Simulation summary

- Zn<sub>2</sub>Cu<sub>3</sub>Ca (Cmcm, No. 63): r2SCAN nearest neighbours (Cu–Cu) 2.46 Å, nearest neighbours (Cu–Zn) 2.46 Å, nearest neighbours (Ca–Cu) 3.01 Å
- FeV<sub>12</sub>Si<sub>3</sub> (Pmmm, No. 47): r2SCAN nearest neighbours (V–V) 2.20 Å, nearest neighbours (V–Fe) 2.58 Å, nearest neighbours (V–Si) 2.58 Å
- Sc<sub>2</sub>CeK<sub>2</sub>S<sub>6</sub> (C2/m, No. 12): r²SCAN+rVV10 nearest neighbours (Sc–S) 2.60 Å, nearest neighbours (Ce–S) 2.71 Å, nearest neighbours (K–S) 3.13 Å
- C<sub>10</sub>H<sub>10</sub>N<sub>4</sub>O<sub>6</sub> (Fdd2, No. 43): r²SCAN+rVV10 nearest neighbours (H–N) 1.06 Å, nearest neighbours (C–H) 1.08 Å, nearest neighbours (O–N) 1.25 Å, nearest neighbours (C–C) 1.38 Å